Calculated properties

Ba3SnS4 [Pmm2, #25] (at 8 GPa) was studied in AM05, where its volume equals 26 Å³ per atom.
Within PET-OMAD-S (machine-learned potential), Sc4PS3 [Pm-3m, #221] is found to have a volume of 17 Å³ per atom.
Within rev-vdW-DF2+U, NdOs2Al2B [P4/mmm, #123] is found to have a volume of 17 Å³ per atom.
Within DFT-HSE06, BaCaPdO4 [P2/m, #10] is found to have a volume of 16 Å³ per atom.
Within DFT-r2SCAN, PdCu4As [F-43m] is found to have a volume of 13 Å³ per atom.
W2SiGe3 [Amm2, #38] was studied in DFT-PBEsol, where its volume equals 15 Å³ per atom.
AlCu3 [P4/mmm, #123] was studied in DFT-r2SCAN, where its volume equals 12 Å³ per atom.
Within rVV10, CsCl-type FeSi is found to have a volume of 11 Å³ per atom.